DFT results

Within DFT-LDA, Y6Au4AlGa (I4/mmm, tetragonal) (remark: doubtful: it includes the strain energy of another functional's geometry) is found to have a formation energy referenced to the P4/mmm phases of Y3Au2Al and Y3Au2Ga of 3.121 meV per atom.